rev-vdW-DF2 predicts that the band of the bend of OH bonded to Si (one mode per cell) at the reacting site after the step Zr-O-H* + Hf(NMe2)4 → Zr-O-Hf(NMe2)3* + HNMe2 (earlier: ZrCl4 binds at O-H and loses Cl as HCl, then H2O replaces the grafted group's Cl with OH, releasing HCl (three times)) on α-cristobalite SiO$_2$(101) surface with 4.9 single silanol groups per nm² (1.6 nm² surface cell) (remark: not checked against measurements; the product may have lower forms) has an infrared intensity (per cell, field normal to the surface) of 12 km/mol.
r2SCAN+rVV10 gives the band of the rock of SiH3 bonded to Si (mixed with the rock of SiH3 bonded to Ge; 2 modes per cell) at the reacting site after the step Si2H6(g) → SiH3* + SiH3* (at two bonded surface atoms (bare Si and bare Ge)) on (110)-oriented silicon with hydrogen surface termination outside the reaction site (1.3 nm² surface cell) (remark: not checked against measurements; the product may have lower forms) an infrared intensity (per cell, field normal to the surface) of 0.7 km/mol.